- reaction Mo(N(CH3)2)2(NH2)* → Mo(N(CH3)2)2(NH)* + H* on Mo/N-terminated β-Mo2N(001): harmonic transition-state theory on r2SCAN+rVV10//rev-vdW-DF2 (remark: the same calculation in rev-vdW-DF2 missed its lab check on barriers) lg(k_fwd/s⁻¹) at 200 °C 1.7, lg(k_fwd/s⁻¹) at 300 °C 3.6, lg(k_fwd/s⁻¹) at 400 °C 4.9, log10 of the reverse rate constant in s⁻¹ at 300 °C, per site at unit coverages 0.4
- wet-etch step in which liquid water breaks the Si-C bond of SiF3-CH2CH2SiH3 (cluster model for SiC or SiCO), +3 explicit H2O, pure H2O, associative, not the lowest path found: r2SCAN-D4/SMD//B3LYP-D4 (remark: this method missed its lab check) Δ‡G at 25 °C (greatest increase from the reactants or any preceding local minimum) 128.9 kJ mol⁻¹
- (CH3)3CN* + O* → CH3C(CH2)(CH3)N* + OH* on W(110): rev-vdW-DF2 (remark: this method missed its lab check) E_act vs. separately adsorbed reactants 1.61 eV
- m-ZrO2, complex formed by C incorporated on the O sublattice and a missing O atom, charge +1, spin 1/2, on the O site with 4 Zr at a mean 2.21 Å and the O site with 3 Zr at a mean 2.09 Å, about C1 symmetry, nucleus: Zr with 5 O at 2.05 to 2.18 Å and 1 C at 2.18 Å, 2.18 Å from the atom with the most spin: r2SCAN on HSE06 geometries (remark: this charge is never the stable one) ⁹¹Zr nuclear quadrupole coupling constant (NQCC) -41.0 MHz, integrated spin magnetization in the atom's Voronoi volume 0.025 electrons
- the reaction CH3CCCCH2* → CH2CCCCH2* + H* on Co/Si-terminated CoSi2(110): RPBE//rev-vdW-DF2 (remark: not checked against measurements) reaction energy with each species adsorbed separately 0.69 eV
- hydroxylated (110) face of rutile SnO2 with 4.7 terminal OH and 4.7 bridging OH per nm², reaction O-GaMe2* + H2O → O-GaMe(OH)* + CH4 (co-reactant's ligand exchange; following O-H* + GaMe3 → O-GaMe2* + CH4; the grafted Ga is bonded to one O and one OH of the surface), lateral cell area of 1.29 nm²: transition-state theory on ωB97M-V//r2SCAN+rVV10 (remark: r2SCAN+rVV10 missed its lab check on barriers; sensitive to the slab's thickness) log10 of the rate coefficient in s⁻¹ for crossing the barrier out of the adsorbed state at 300 °C 1.7, log10 of the rate coefficient in s⁻¹ for crossing the barrier out of the adsorbed state at 400 °C 3.5
- a-Al2O3 slab with 7.2 surface OH per nm², trimethylaluminium adsorbed on a full inhibitor layer of (dimethylamino)trimethylsilane (bound by SiMe3(NMe2) + H* → SiC3H9* + C2H7N; 2.7 per nm²), less one molecule per cell,, slab cell with a surface area of 1.11 nm²: transition-state theory on HSE06-D3(BJ)//r2SCAN+rVV10 (remark: not checked against measurements; one patch of a glass that a learned potential made; the slab has a lower form; with estimated vibrations) activation energy of non-dissociative desorption at 250 °C (Arrhenius) 1.80 eV, log10 of the rate coefficient for molecular desorption in s⁻¹ at 150 °C -2.5, log10 of the rate coefficient for molecular desorption in s⁻¹ at 250 °C 1.6, log10 of the rate coefficient for molecular desorption in s⁻¹ at 350 °C 4.4
- gaseous [IrCl(PF3)2]2: PBE0-D3(BJ) dipole moment μ 0.02 D, highest occupied molecular orbital (HOMO) energy -7.31 eV, theoretical energy difference between the LUMO and the HOMO 5.01 eV, zero-point vibrational correction 128.0 kJ mol⁻¹, molar entropy under standard conditions of pressure, 298 K 726 J/(mol K), harmonic IR peak position of the most intense band 943 cm^-1
- epitaxial Ir strained to the in-plane lattice of Ti(0001), 3 atomic layers: r2SCAN+rVV10 (remark: the slab's magnetism may be an artefact) WF 5.51 eV, nearest-neighbour distance between first-layer atoms and substrate Ti atoms 2.63 angstrom, absolute Hirshfeld spin moment per atom of the top layer 0.35 μB, top-layer ε_d relative to E_F -1.93 eV
- bond scission of adsorbed Al(CH3O)(CH3)2 that gives Al(CH3)2* and CH3O* on the Al-terminated (110) surface of Al3Ta: rev-vdW-DF2 length of the breaking Al-O bond in the transition state 2.64 angstrom, modulus of the imaginary harmonic frequency of the transition structure on a rigid slab 152 cm^-1, net Bader charge of the adsorbate at the transition state -1.10 e, change in forward activation energy on including zero-point energy -0.02 eV
- the gas-phase dissociation Rh(EtCp)(cod) → Rh(EtCp) + cod, cod: 1,5-cyclooctadiene: r2SCAN-D4//ωB97X-D3(BJ) (remark: not checked against measurements) bond dissociation energy (BDE) at 0 K 3.97 eV
- CoTaB2 (space group Pnma), r2SCAN-optimized geometry with lattice parameters b < a < c: LAK + Boltzmann transport with a constant mean free path (remark: the same calculation in r2SCAN missed its lab check; a component's sign depends on the scattering that is assumed) weak-field ordinary Hall coefficient at 295 K with the magnetic field along the a axis 12.8 ×10⁻¹⁰ m³/C, ordinary R_H (B ∥ b, B → 0, 295 K) 5.77 ×10⁻¹⁰ m³/C, low-field ordinary Hall coeff. (295 K, B ∥ c, n-type negative) 0.888 ×10⁻¹⁰ m³/C, low-field ordinary Hall constant at 295 K, averaged over field directions (positive if hole-like) 6.48 ×10⁻¹⁰ m³/C